First-principles data

HSE06 on r2SCAN geometries predicts that an O atom (bonded to 1 In, 1 Ga and 2 Zn; 3.91 Å from the defect) at interstitial H (charge -1; as H on metal; nearest metals Ga at 1.6 Å, Ga at 2.6 Å, In at 2.7 Å, Zn at 2.9 Å and Ga at 3.0 Å) in a-InGaZnO$_4$ (remark: such values missed their lab check; a learned potential made the glass; usually not the lowest form at this charge) has a ¹⁷O QCC (C_Q) of -2.41 MHz.